We ran HISS+SOC on the (100) surface of Sr4BiTe2Br (I4/mmm) (13.2 Å film) and found that its computed band gap is 1.49 eV.
When Pt2NiCo (P-1) is calculated with DFT-r2SCAN, the computed band gap is 0.00 eV.
We ran DFT-HSE06 on a (110)-oriented Ti3PN surface (Cmcm) (6.0 Å film) and found that its computed band gap is 0.00 eV.
When the (010) surface of SrMg3SnN4 (Cm) (6.9 Å film) is calculated with DFT-r2SCAN, the computed band gap is 0.50 eV.